{"formula": "H-terminated GaN(0001) apart from the reaction site", "case": "reaction H2O(g) + Cl* → OH* + HCl(g) (exchange with a surface group; the molecule's H atom bonds to the surface group's Cl atom, and the rest of the molecule stays on the surface) at a surface Ga atom, H on three top atoms in four, a neighbouring Ga bears H, 1.05 nm² cell", "xc": "rev-vdW-DF2//r²SCAN+rVV10", "remark": "not checked against measurements; no saddle was found", "transition-state energy relative to the adsorbed state [eV]": 2.23}
{"formula": "bare amorphous Al2O3", "case": "etch step *OH + *OH → *O + H2O(g) (H2O forming from OH and a neighbouring OH; once the site has reacted with 2 HCl), at a site with one O that starts bonded to H at 0.97, Al at 1.85, Al at 1.88 and Al at 2.40 Å, whose 0.97 Å bond breaks, 1.11 nm² cell", "xc": "r²SCAN+rVV10", "remark": "not checked against measurements; one patch of a glass that a learned potential made; the initial surface may have a lower form", "reaction barrier [eV]": 1.48, "reverse activation barrier with respect to the adsorbed final state [eV]": 0.23}